{"formula": "AgSbOSe", "sg": "P4/nmm", "xc": "HSE", "computed min. direct gap [eV]": 1.29, "computed band gap including spin-orbit coupling [eV]": 0.64, "computed lowest direct bandgap including spin-orbit interaction [eV]": 1.16}
{"formula": "monoclinic CrPaTaO6", "sg": "C2/c, #15", "xc": "HSE", "computed min. direct gap [eV]": 3.31, "computed band gap including spin-orbit coupling [eV]": 3.13}
{"formula": "monoclinic TiV2Cl6", "sg": "C2/m, #12", "xc": "HSE", "computed min. direct gap [eV]": 2.86}
{"formula": "hexagonal BaMnS3", "sg": "P6_3/mmc, #194", "xc": "HSE", "computed min. direct gap [eV]": 0.62}
{"formula": "monoclinic CsNaZnH4", "sg": "P2_1/m, #11", "xc": "HSE", "computed min. direct gap [eV]": 5.12, "computed band gap including spin-orbit coupling [eV]": 5.02}
{"formula": "triclinic AlVO3", "sg": "P-1, #2", "xc": "GW (G0W0 from r2SCAN)", "computed min. direct gap [eV]": 1.61, "computed band gap including spin-orbit coupling [eV]": 1.59, "quasiparticle weight at the valence band maximum": 0.65, "Z_CBM": 0.66}
{"formula": "K4Ag3O6", "sg": "C2/m", "xc": "HSE", "computed min. direct gap [eV]": 1.04}
{"formula": "Na2RuH2F8", "sg": "C2/m", "xc": "HSE", "computed min. direct gap [eV]": 2.57}